Cd2TiGeO6 (R3, No. 146); DFT-PBE; hole effective mass (harmonic mean over directions): 1.280 mₑ